{"compound": "Sc₂In₃AlN₆", "space_group": "Fmmm", "system": "under +2.25% shear between [010] and [001]", "method": "DFT (r2SCAN)", "average electron effective mass [mₑ]": 0.16}
{"compound": "Ti2N2O", "space_group": "Cmc21", "method": "DFT (PBEsol)", "average electron effective mass [mₑ]": 0.93}
{"compound": "PbCdTe₂", "space_group": "P3m1", "method": "GLLB-SC", "average electron effective mass [mₑ]": 0.35}
{"compound": "CdZn₅S₆", "space_group": "P3m1", "system": "biaxial ε∥ = +1%, (0001) plane", "method": "PBEsol+D3", "average electron effective mass [mₑ]": 0.16}